Simulation summary

Formula & Space group & System & Method & Remark & Result \\
\hline
CuAl & C2/m & complex of an interstitial nitrogen atom and a vacancy on the copper sublattice, vacancy at the 2a Wyckoff position of Cu, unit cell with β = 125° & LAK + defect scattering theory & not checked against measurements & Δρ$_0$,avg/c in the dilute limit 26.4 μΩ cm per at.% \\
Al3Zr & Pm-3m & interstitial O next to a vacancy of Al & r2SCAN + defect scattering theory & not checked against measurements; probably only metastable against splitting into two defects & residual resistivity increase per at.% of defects, dilute limit 15.2 μΩ cm per at.% \\
Ni$_5$Al$_3$ & Cmmm & complex of an interstitial nitrogen atom and a vacancy on the nickel sublattice, Ni vacancy on Wyckoff position 4e, cell setting a < b & RPBE + defect scattering theory & not checked against measurements & Δρ$_0$,avg/c in the dilute limit 37.7 μΩ cm per at.% \\
CaSi & Cmcm & interstitial O next to a vacancy of Ca, in a hole beside the vacant site & r2SCAN + defect scattering theory & not checked against measurements & Δρ$_0$,avg/c in the dilute limit 64.1 μΩ cm per at.%; a-axis residual resistivity per atomic percent in the dilute limit 75.0 μΩ cm per at.%; dilute-limit defect resistivity per at.% for current along b 77.7 μΩ cm per at.%; specific residual resistivity along the c axis (dilute limit) 39.7 μΩ cm per at.% \\
AuAl2 & Fm-3m & interstitial Cl, having pushed one Au off its site & LAK + defect scattering theory & not checked against measurements; less reliable, as a host atom has left its site; spin-orbit coupling would change it & residual resistivity increase per at.% of defects, dilute limit 19.8 μΩ cm per at.% \\